First-principles data

Task: estimate the r2SCAN result for CdBeZn2S4 [P3m1].
Answer: volume 20 Å³/atom

Q: What does optB88-vdW give for In₄Al₄NAs₇ [R3m] (at a pressure of 3 GPa)?
A: The theoretical band gap is 0.0 eV.

Q: What does PBEsol give for ZrSi2O6 [P-31m]?
A: The elastic Debye temperature is 860.1 K.

Q: What does r²SCAN+D3(BJ)-ATM give for titanium gold nitride (Ti₃AuN) [Pm-3m] (ε_biax = +2% in the (001) plane)?
A: The density of states within about 0.2 eV of the Fermi level is 0.595 states/eV per atom, the spin polarisation near the Fermi level is 45.76 %, the largest spin moment on one atom is 0.306 μB, the energy relative to the unstrained cell is 8.148 meV/atom and the mean in-plane stress, positive in tension is 5.898 GPa.

Q: What does vdW-DF-cx give for ordered Cs₀.₅K₀.₅HI₂ [I422]?
A: The theoretical band gap is 4.0 eV.

Task: estimate the PBEsol result for B2Al4N5As [P3m1].
Answer: formation energy -0.8 eV/atom

Task: estimate the LDA result for ordered Mg₀.₅Cd₀.₂₅Zn₀.₂₅Se [Pmm2].
Answer: volume 25 Å³/atom

Task: estimate the DD-RSH-CAM result for Li₄OBr₂ [I4/mmm] (ε_[110] = +2.25%, uniaxial).
Answer: theoretical smallest direct gap 7.770 eV

Q: What does SevenNet-0+D3(BJ) (machine-learned potential) give for BaTaNO2 [P4mm]?
A: The elastic constant C44 is 97.01 GPa, the Poisson's ratio (Hill average) is 0.246, the longitudinal speed of sound in a polycrystal is 5.667 km/s, the transverse speed of sound in a polycrystal is 3.287 km/s and the elastic Debye temperature is 449.4 K.

Q: What does LDA give for Rb2K2Sr3CaSb4 [Fmm2] (remark: doubtful: it includes the strain energy of another functional's geometry)?
A: The energy of mixing from RbKCa2Sb2 and RbKSr2Sb2 in the P4mm structure is 2.819 meV/atom.

Task: estimate the r2SCAN result for BaSrPdPtH₈ [Cm].
Answer: formation energy -0.6 eV/atom

Task: estimate the LDA (VWN) result for cobalt aluminum silicide (Co₄Al₃Si) [Im-3m] (remark: doubtful: it includes the strain energy of another functional's geometry).
Answer: energy of mixing from CoSi and CoAl in the Pm-3m structure -30.64 meV/atom